According to r²SCAN+DMFT at 600 K with a fixed double counting, TaVMn2 [Fm-3m] (double counting: fixed, bands: r2scan, kelvin: 600) has a relative DMFT spectral weight of the magnetic ions at the poorer gap edge (taken as 0 for no gap or a gap set by a wide band) of 0.00 %.